Calculated properties

Formula; System; Method; Remark; Quadrupole coupling C_Q of ⁷¹Ga [MHz]; Field-gradient asymmetry η
a-InGaZnO4 (cooling rate 270 K/ps); "Ga atom (bonded to 4 O; 2.98 Å from the defect) at interstitial H (charge +1; as a hydroxyl; nearest metals In at 2.5 Å, Zn at 2.5 Å, Zn at 2.7 Å, Zn at 2.7 Å and In at 2.7 Å)"; r²SCAN; "such values missed their lab check; a learned potential made the glass"; 20.3; 0.48